monoclinic NbHfLuO6 (P2_1, no. 4) was studied in r²SCAN, where its density equals 8.87 g/cm³, its energy above competing phases equals 85 meV/atom and its cohesive energy equals 7.26 eV/atom.
hexagonal Ni2ScGe (P6_3/mmc, no. 194) was studied in r²SCAN, where its density equals 6.91 g/cm³, its energy above competing phases equals 27 meV/atom, its cohesive energy equals 4.94 eV/atom and its states at Fermi level equals 0.51 per eV per atom.
Within r²SCAN, tetragonal TaYO4 (I4_1/amd, no. 141) is found to have a density of 6.32 g/cm³, an energy above competing phases of 143 meV/atom and a cohesive energy of 7.33 eV/atom. Experimentally, TaYO4 (phase not stated) has a density of 7.5 g/cm³ (Nb-activated phosphor).
Within PBE, orthorhombic Al3NiMgY (Cmcm, no. 63) is found to have a density of 3.83 g/cm³, an energy above competing phases of -3 meV/atom, a cohesive energy of 3.96 eV/atom and a states at Fermi level of 0.34 per eV per atom.
pyrite-type OsTe2 (without spin polarization) was studied in r²SCAN, where its density equals 11.07 g/cm³, its cohesive energy equals 4.35 eV/atom and its states at Fermi level equals 0.015 per eV per atom.
Within PBE, hexagonal ZnRbSb (P6_3/mmc, no. 194) is found to have a density of 4.34 g/cm³, an energy above competing phases of -100 meV/atom and a cohesive energy of 1.92 eV/atom.
rhombohedral K3B6O10Cl (R3m, no. 160) was studied in r²SCAN, where its density equals 2.42 g/cm³, its energy above competing phases equals -13 meV/atom and its cohesive energy equals 6.03 eV/atom. Experimentally, it has a density of 2.428 g/cm³ (calculated from X-ray cell, X-ray diffraction).
Within r²SCAN, rhombohedral RhCd3RbO5 (R3m, no. 160) (without spin polarization) is found to have a density of 7.42 g/cm³ and a cohesive energy of 3.49 eV/atom.